Calculated properties

formula & symmetry & system & theory & remark & ¹¹⁵In HFC tensor principal value closest to zero [MHz] & A(¹¹⁵In) principal value (second largest in magnitude) [MHz] & largest-magnitude principal component of the indium-115 hyperfine interaction [MHz] \\
\hline
bixbyite In2O3 & Ia-3 & Zr on In's site next to a vacancy of In, charge -1, spin 1/2, on the In site with 6 O at a mean 2.18 Å and the In site with 6 O at a mean 2.19 Å, about C1 symmetry, nucleus: In with 6 O at 2.06 to 2.30 Å, 2.3 Å from the atom with the most spin & HSE06 & this charge is never the stable one; the isotropic part lacks core polarization & -139 & -141 & -146 \\
zinc-blende InP & F-43m & B on In's site next to interstitial H, charge 0, spin 1/2, about C3v symmetry, nucleus: In with 4 P at 2.56 to 2.57 Å, 10.76 Å from the atom with the most spin, mean of 3 alike & HSE06 & this charge is never the stable one; the isotropic part lacks core polarization & 6.49 & 6.56 & 7.45 \\